O_i in a-In-Ga-O (In:Ga = 1:2), site whose relaxed q = 0 state is a peroxy group, bonds in Å: first O to Ga 1.95 and In 2.25, second O to Ga 1.97 and In 2.30 | HSE06 (relaxed in HSE06) (remark: a learned potential made the glass; not checked against measurements, and a related check on crystals missed; one site in one model; includes a lasting rearrangement of the glass; a lower form of another sort isn't counted) | effective U of the defect: -0.91 eV
4H-silicon carbide, B–F defect pair (B<sub>C</sub>–F<sub>i</sub>), 4H polytype, charge +1, spin 1/2, on the quasi-cubic site of C, about Cs symmetry, nucleus: Si with 1 F at 1.68 Å and 3 C at 1.82 to 1.84 Å, 2.96 Å from the atom with the most spin | r2SCAN on HSE06 geometries (remark: the isotropic part lacks core polarization) | isotropic hyperfine constant a(²⁹Si): -6.96 MHz | ²⁹Si dipolar hyperfine coupling T (A∥ = a<sub>iso</sub> + 2T): -1.44 MHz
TiSi2 (Fddd), randomly placed P atoms on Si sites, 6.2 per 100 lattice sites, or 9% of the Si sites | GGA-PBEsol | typical spacing from one phosphorus atom to the closest other phosphorus atom: 3.19 angstrom | typical separation of P from its nearest Ti neighbour: 2.48 angstrom | typical separation of P from its nearest Si neighbour: 2.50 angstrom | typical spacing from one titanium atom to the closest other titanium atom: 3.12 angstrom | typical separation of Ti from its nearest Si neighbour: 2.53 angstrom | typical spacing from one silicon atom to the closest other silicon atom: 2.50 angstrom
H/Si(001)-(2×1), band of the Si-B stretch of BH2 bonded to two Si (mixed with the motion of the slab's own bonds; the lower in wavenumber of 2 such; one mode per cell) at the reacting site after the step BH3(g) + H* → BH2* + H2(g) (at a surface Si atom), slab model with a cell area of 2.4 nm² | rev-vdW-DF2 (remark: not checked against measurements; the product may have lower forms) | infrared band strength per cell for out-of-plane polarisation: 0.7 km/mol
gaseous NbF4 | ωB97M-V//PBE0-D3(BJ) | ground-state spin multiplicity (2S+1): 2
amorphous In-Ga-Zn oxide (In:Ga:Zn = 2:1:1), O atom (bonded to 1 In, 1 Ga and 1 Zn at 1.94 to 2.10 Å), defect-free, quenched sample 1 | r2SCAN with semicore states (remark: such values missed their lab check; a learned potential made the glass) | ¹⁷O C_Q: -2.41 MHz
amorphous In-Ga-Zn-O (In:Ga:Zn = 2:1:2), In atom (bonded to 6 O; 3.44 Å from the defect) at an O vacancy (charge 0; the missing O was bonded to 1 In and 2 Ga; nearest metals Ga at 1.6 Å, Ga at 1.6 Å, In at 2.7 Å, Ga at 3.2 Å and Zn at 3.3 Å) | LAK on r2SCAN geometries (remark: such values missed their lab check, which had only other elements; a learned potential made the glass) | indium-115 quadrupolar coupling C_Q: -190 MHz
formation of WH(SiH<sub>3</sub>)(CO)<sub>5</sub> from W(CO)<sub>5</sub> and SiH<sub>4</sub> by gas-phase oxidative addition | PW6B95-D3(BJ)//ωB97X-D3(BJ) (remark: the same calculation in ωB97M-V missed its lab check on transition metals' reaction enthalpies; the bond is only partly broken in the product) | H(products) − H(reactants) at 298 K: -83.7 kJ/mol